MgGa [P-1] was studied in DFT (PBEsol), where its electronic DOS in a window of about ±0.4 eV centered on the Fermi energy equals 0.322 states/eV per atom.
PuB12(0 0 1) [Fm-3m] (11.1 Å thick film) was studied in HSE06 hybrid DFT, where its net spin moment equals 0.43 μB/atom.
Ru2Si(1 0 0) [C2/m] (19.4 Å thick film) was studied in HSE06 hybrid DFT (remark: doubtful: it includes the strain energy of another functional's geometry), where its surface energy equals 2.97 J m-2.
Within r²SCAN+D3(BJ), Zr4NiPd3Bi4 [Fmm2] is found to have a mean bond length at the Pd site for 9-fold coordination of 2.770 angstrom.